First-principles data

According to DFT (LDA), CoIn (space group #221) (remark: doubtful: it includes the strain energy of another functional's geometry) has an enthalpy of formation of 0.06 eV per atom.
According to optB88-vdW, AuAlTeSe (space group Pmm2) has an enthalpy of formation of -0.28 eV per atom.